Computed values

formula, system, theory, remark, additional s electron count in the atom's sphere compared with its defect-free value
low-density a-InGaZnO₄ model with ρ = 4.75 g·cm⁻³, "In atom (with a share of the trapped electrons; neighbours O at 2.20, 2.21 and 2.22 Å; nearest metal In at 2.81 Å; 2.24 Å from the defect) at an O vacancy (charge 0; the missing O was bonded to 3 In and 1 Ga; nearest metals In at 2.0 Å, Ga at 2.0 Å, In at 2.2 Å, In at 2.5 Å and Zn at 3.5 Å)", r2SCAN meta-GGA, a learned potential made the glass, 0.19